First-principles data

HSE06+D3(BJ) predicts that an ultrathin sheet of neptunyl(VI) fluoride (space group R-3m) (2L) has a hole mass (harmonic mean over directions) of 5.257 m_e and a largest spin moment on one atom of 0.816 μB.

r2SCAN meta-GGA predicts that Ca2O8Ti3(110) (space group C2/m) (d_slab = 5.2 Å) has an electron affinity of 3.57 eV.

HSE06 hybrid DFT predicts that CsMgP (space group P4/nmm) has a volume of 29.6 Å³/atom.

DFT (PBEsol) gives Ag3AlLa (space group I4mm) a volume of 21.1 Å³/atom.

HSE03 gives the (110) surface of La3NTeSe (space group P21/m) (11.4 Å film) a calculated band gap of 0.00 eV.

r²SCAN+SOC gives a neutral Mg vacancy (site 2 of 3) in Ge3Mg4SnSr2 (space group P-4m2) (relative to the pure elements, supercell of 30 atoms) a defect formation energy of 2.31 eV.

SG4 predicts that C3TaVW (space group P3m1) (remark: doubtful: it includes the strain energy of another functional's geometry) has an energy of formation of -0.33 eV/atom.

optB86b-vdW predicts that the (100) surface of TaCo2B4 (space group Immm) (7.6 Å film) has a density of states within about 0.2 eV of the Fermi level of 0.511 states/eV per atom.